DFT-r2SCAN run on molybdenum disilicide (MoSi2) (No. 139), C11b-type, sheared along [100] on the (010) plane, remaining stresses relaxed to zero finished: length of the most stretched Mo–Si bond at 0% shear strain = 2.605 Å, length of the most stretched Mo–Si bond at 1.4% shear strain = 2.619 Å, length of the most stretched Mo–Si bond at 3.5% shear strain = 2.641 Å, length of the most stretched Mo–Si bond at 7% shear strain = 2.681 Å, length of the most stretched Mo–Si bond at 10.5% shear strain = 2.724 Å, length of the most stretched Mo–Si bond at 14% shear strain = 2.770 Å